First-principles data

We ran r2SCAN meta-GGA on Mg2Ir3P (R-3m) and found that its electric field gradient Vzz at Mg is -1.28 ×10²¹ V/m², its η of the EFG at Mg is 0.00, its absolute value of the nuclear quadrupole coupling constant of magnesium is 6.18 MHz, its highest nuclear quadrupole resonance frequency of magnesium is 1.85 MHz, its electric field gradient Vzz at P is -2.26 ×10²¹ V/m² and its η of the EFG at P is 0.00.